DFT results

r²SCAN+rVV10 predicts that Nb3Au2 (I4/mmm) (biaxially strained by -1.2% in the (001) plane) has a density of states within about 0.2 eV of the Fermi level of 0.660 states/eV per atom.
HSE06 predicts that Ti4WCo5 (P4/mmm) has a density of states within about 0.2 eV of the Fermi level of 0.370 states/eV per atom and a largest spin moment on one atom of 1.750 μB.
vdW-DF2 gives Pb5Si3 (Pm) a density of states within about 0.2 eV of the Fermi level of 0.234 states/eV per atom.
PBEsol predicts that Mo4Ag (I4/m) (remark: doubtful: the average over energy may be far from the value at the Fermi level itself, and can even change the other way) has a density of states within about 0.2 eV of the Fermi level of 0.920 states/eV per atom.
TM predicts that HfCoNiSi3 (R3m) (biaxially strained by -1% in the (0001) plane) has a density of states within about 0.2 eV of the Fermi level of 0.336 states/eV per atom, an energy relative to the unstrained cell of 2.686 meV/atom and a mean in-plane stress, positive in tension of -2.715 GPa.
HISS+SOC predicts that HfTiAg (P4/nmm) has a density of states within about 0.2 eV of the Fermi level of 0.291 states/eV per atom.
HSE06 predicts that PtIr2 (P-3m1) has a density of states within about 0.2 eV of the Fermi level of 0.822 states/eV per atom and a mean Fermi velocity of 6.144 10⁵ m/s.
HSE06 predicts that MgBeSbH (P3m1) has a density of states within about 0.2 eV of the Fermi level of 0.096 states/eV per atom.